Computed values

ferroelectric orthorhombic HfO2, substitutional W impurity at the Hf site, spin magnetic moments of 3 and 2 μB in charge states -1 and -2, respectively by r2SCAN (remark: one charge is never the lowest (negative U); from an extrapolated curve; such barriers missed their lab check, and real ones can be far lower) => classical barrier for electron capture at charge state -1 (configuration-coordinate diagram) 0.08 eV, Eb (Marcus), electron capture, q = -1 0.09 eV, Marcus barrier for hole capture in charge state -2 1.82 eV